{"formula": "zinc-blende tungsten mononitride", "xc": "PBE", "density of electronic states g(E) within roughly 0.2 eV on either side of the Fermi level [states/eV per atom]": 0.922, "mean Fermi speed [10⁵ m/s]": 4.845}
{"formula": "L12 MnPt3", "sg": "Pm-3m", "xc": "LDA", "density of electronic states g(E) within roughly 0.2 eV on either side of the Fermi level [states/eV per atom]": 0.915, "mean Fermi speed [10⁵ m/s]": 3.730, "electron spin polarization in an energy window around EF [%]": 39.37, "largest local spin magnetic moment μ_spin [Bohr magnetons]": 3.422, "expt.": "ordered moment = 3.72 μB (for Mn, Mn site, incompletely ordered alloy, polarized neutron diffraction)"}